HCl on clean Si0.5Ge0.5(100)-p(2×2) with buckled dimers, 0.82 intact molecules per nm²
functional: r²SCAN+rVV10
remark: one random arrangement of the alloy; at best metastable, as a reacted form is lower in r2SCAN+rVV10
sum of the net atomic Bader charges over the adsorbate: -0.01 e
vacuum level shift upon adsorption: -0.11 eV

a-InGaZnO (In:Ga:Zn = 3:1:1), In atom (neighbours O at 2.03, 2.04, 2.09 and 2.15 Å; nearest metal In at 3.22 Å; 2.35 Å from the defect) at an O vacancy (charge +1; the missing O was bonded to 2 In and 2 Zn; nearest metals Zn at 1.7 Å, In at 2.1 Å, Zn at 2.3 Å, In at 2.4 Å and In at 3.8 Å)
functional: r2SCAN meta-GGA
remark: not checked against measurements; a learned potential made the glass; it may ionize in a larger cell; this method's Ga and In couplings were 30 to 70% too small in two measured radicals; the isotropic part lacks core polarization; this form is never the stable one in HSE06
¹¹⁵In isotropic hyperfine coupling constant: 112 MHz
principal value of A(¹¹⁵In) with the smallest magnitude: 109 MHz
¹¹⁵In A-tensor principal value (middle by absolute value): 111 MHz
¹¹⁵In hyperfine interaction along the principal axis of strongest coupling: 114 MHz

molybdenum [Im-3m], under (110)[001] shear, all other stress components relaxed
functional: RPBE
τ_true at shear strain γ = 21%: 17.1 GPa
τ_true at shear strain γ = 24.5%: 18.8 GPa
τ_true at shear strain γ = 28%: 20.1 GPa
τ_true at shear strain γ = 31.5%: 20.6 GPa
τ_true at shear strain γ = 35%: 19.8 GPa

diamond cubic silicon, (Va_Si + N_Si) complex, net magnetization 0 μB (q = +1), 1 μB (q = 0)
functional: HISS
remark: this method missed its lab check
(1+/0) charge transition level above the VBM: 0.33 eV
(1+/0) charge transition level below the CBM: 1.09 eV

hafnon (hafnium silicate), Va_Si defect, charge -3, spin 1/2, about Cs symmetry, nucleus: Hf with 8 O at 2.05 to 2.26 Å, 2.05 Å from the atom with the most spin
functional: HSE06 hybrid DFT
remark: this charge is never the stable one; the isotropic part lacks core polarization
A_iso(¹⁷⁷Hf): -9.02 MHz
b(¹⁷⁷Hf) in A∥ = a + 2b: 2.54 MHz

α-alumina [R-3c], Ag_i defect, in the most stable geometry along its diffusion pathway
functional: r2SCAN meta-GGA
remark: a rival form or path lies close; not checked against measurements
min eig(Pij), elastic dipole tensor, q = +1, EF − E_VBM = 0 (positive for expansion): 26.9 eV
intermediate principal value of the force dipole tensor (elastic dipole, positive for dilation of the crystal) in the +1 charge state, EF at the valence band top: 30.8 eV
maximum eigenvalue of the elastic dipole tensor Pij for q = +1 and EF = E_VBM (positive = expansive): 49.6 eV

Al_Si defect 5.0 Å beneath the Ni/Si-terminated (010) surface of NiSi, c > a > b cell setting
functional: rev-vdW-DF2
signed vertical distance of Al above the clean slab's top atoms: -4.95 Å
Δr(Al) relative to the lattice site: 0.06 Å
nearest Al–Ni separation: 2.37 Å
nearest Al–Si separation: 2.69 Å
q_Bader(Al): 1.77 e
greatest distance moved by a host atom: 0.13 Å

initially bare Ge(100), with buckled dimers (p(2×2)), after adsorbing 4.7 Cl per nm², reaction HCl(g) → Cl(surface) + 1/2 H2(g), 1.28 nm² cell
functional: r²SCAN+rVV10
remark: this method missed its lab check on metals
mean differential reaction energy over the range from zero to this coverage: -1.29 eV